Computed values

DFT (PBEsol) predicts that W self-diffusion along the Σ3 (110) twist grain boundary in bcc W (remark: the same calculation in r2SCAN missed its lab check) has a V_W migration barrier along [1-12] of 1.45 eV, a V_W migration barrier along [1-1-1] of 1.26 eV, a W self-interstitial migration energy along [1-12] of 0.20 eV and a W self-interstitial migration energy along [1-1-1] of 0.20 eV.